- ZrY2N3 in C2/m, spin-orbit: if heavy: DFT (r2SCAN) ω_log (r2SCAN, with any SOC correction) 38.2 meV, clean-limit λL (r2SCAN, SOC-corrected where applicable) 45 nm, intrinsic coherence length ξ0 (r²SCAN, SOC-corrected where applicable) 1791 nm, product λ⟨ω²⟩ of EPC constant and mean square phonon frequency in r2SCAN, with any SOC correction 753 meV²
- double perovskite strontium copper tellurate: hybrid DFT (HSE06) cutoff MFP giving half of the total lattice thermal conductivity at 300 K by the BTE with the HSE06 hybrid functional 6.3 nm, four-phonon scattering rate normalized to the total rate for heat-carrying phonons at 300 K (BTE at the HSE06 level) 19.1 %
- TlCdZr6 in Fm-3m: DFT (r2SCAN) formation energy per atom -0.13 eV per atom
- Heusler Co2MnGa in Fm-3m, j: 0.5, double counting: fixed, bands: r2scan, kelvin: 600: r2SCAN+DMFT at 600 K with J = 0.5 eV and a fixed double counting, paramagnetic, with an assumed rate for phonons ρ (paramagnetic, DMFT, T = 600 K) 170 μΩ·cm, DMFT thermopower in the paramagnetic state at 600 K -16 uV/K
- ordered CuGaTe0.5Se1.5 in C2: strained cells' levels (r2SCAN, without spin-orbit coupling) CBM deformation potential E_def 6.6 eV
- InNi2O4 in Fd-3m: r2SCAN, for the best-conducting or the mean polarisation energy ħω_pl of the lowest plasma resonance (highest-conductivity or mean polarisation) 1.14 eV
- RhAsS in P213: r2SCAN+rVV10 formation energy per atom -0.76 eV per atom
- GdTbP2O8 in I-4m2: Boltzmann equation in the hybrid HSE06 (remark: without scattering by spins) lattice thermal conductivity anisotropy ratio κ_max/κ_min at 300 K (BTE, HSE06) 1.38, lowest directional lattice thermal conductivity at 300 K from the Boltzmann transport equation with HSE06 11.31 W/m·K, κl,avg (HSE06, T = 300 K) 12.7 W/m·K
- InSI in P21/c: hybrid DFT (HSE06) ε_inf 3.90, frequency of the lowest-lying optic mode at the zone centre 22 1/cm, frequency of the highest optical mode at the Γ point (LO–TO splitting included) 338 1/cm
- Bi3SbO7 in Cmcm, carriers: electrons: HSE06 without spin-orbit coupling, over all directions me* 1.07 m0
- monoclinic AlNbO4 in C2/m: DFT (r2SCAN) formation energy per atom -3.09 eV per atom
- GaS2 in P-1: hybrid DFT (HSE06) p-type Fermi surface complexity factor calculated with the HSE06 hybrid functional 2.3, HSE06 hole effective mass along the lightest direction 1.76 m0, maximum effective mass of holes over all directions with the HSE06 hybrid functional 5.61 m0, minimum same-k energy spacing between the topmost valence band and the next near the valence band maximum in HSE06 1.53 eV, assured hole complexity factor calculated with the HSE06 hybrid functional 2.3, assured DOS mass md* for holes from HSE06 4.08 m0